Calculated properties

formula  space group  case  method  remark  lattice thermal conductivity at 300 K for a defect concentration of 1 × 10¹⁷ cm⁻³ [W/mK]  phonon thermal conductivity at 300 K and a defect density of 1 × 10¹⁸ cm⁻³ [W/mK]  lattice thermal conductivity κl (300 K, 1e19 defects/cm³) [W/mK]  kph (300 K, defect conc. 1e20 cm⁻³) [W/mK]  300 K lattice thermal conductivity at a defect density of 1E21 cm-3 [W/mK]
4H-SiC  P63mc  F in an interstitial position (F(i)), 4H polytype, charge -1, no free-carrier scattering, averaged over directions  HSE06 (partly with r2SCAN force constants) + T-matrix and Boltzmann transport  the same calculation in r2SCAN missed its lab check on dopants that give free carriers; the defect's scattering is probably a little low; from a small supercell, whose images affect the defect strongly  471  468  443  319  144